| compound | symmetry | case | theory | remark | defect formation enthalpy ΔHf [eV] |
|---|---|---|---|---|---|
| niobium tungsten titanium carbide NbWTi2C4 | R-3m | neutral vacant W site (Va_W), 32-atom cell, from the pure elements | rev-vdW-DF2 | doubtful: it includes the strain energy of another functional's geometry | 3.93 |
| MgZr3 | P4/mmm | neutral Mg-on-Zr antisite (next to 12 Zr), 36-atom cell, Mg-rich | mBEEF | doubtful: it includes the strain energy of another functional's geometry | 0.29 |
| strontium bismuth selenide Sr3Bi2Se6 | R-3m | neutral vacant Se site (Va_Se) (next to 3 Bi and 3 Sr), 33-atom cell, from the pure elements | rVV10 | - | 2.76 |
| GaAl5As3Sb3 | Pm | neutral Al-on-Sb antisite (site 2 of 3), 48-atom cell, from the pure elements | vdW-DF3-opt2 | doubtful: it includes the strain energy of another functional's geometry | 2.27 |
| Zr3V2C5 | R-3m | neutral C vacancy (next to 6 V), 40-atom cell, from the pure elements | r2SCAN+SOC | doubtful: it includes the strain energy of another functional's geometry | -0.28 |
| Sn7Ge2Si7 | P2 | neutral Sn vacancy (site 1 of 5), 32-atom cell, from the pure elements | OFR2 | doubtful: it includes the strain energy of another functional's geometry | 2.07 |
| barium bismuth phosphide Ba5Bi2P | P-1 | neutral antisite Bi on the P sublattice (Bi_P), 32-atom cell, from the pure elements | PET-OMat-S (machine-learned potential) | - | 0.72 |
| tantalum platinum telluride TaPtTe5 | P2_1/m | neutral Ta interstitial (Ta_i), 28-atom cell, from the pure elements | r²SCAN | doubtful: it includes the strain energy of another functional's geometry | 2.28 |
| Th2Pd2In intermetallic | P4/mbm | neutral antisite Th on the Pd sublattice (Th_Pd), 30-atom cell, from the pure elements | PET-MAD-S 1.6 (machine-learned potential) | - | 3.17 |
| TaPtS2Se2 | P3m1 | neutral vacant Ta site (Va_Ta), 24-atom cell, from the pure elements | MACE-MPA-0 (machine-learned potential) | doubtful: it includes the strain energy of another functional's geometry | 2.94 |
| Sn6Ge7Si3 | Pm | neutral antisite Ge on the Si sublattice (Ge_Si) (site 2 of 3), 32-atom cell, from the pure elements | vdW-DF-cx | doubtful: it includes the strain energy of another functional's geometry | -0.10 |
| Ba3Al2Sn3 | P21/m | neutral Sn-on-Al antisite, 32-atom cell, from the pure elements | r2SCAN+D3(BJ) | doubtful: it includes the strain energy of another functional's geometry | -0.10 |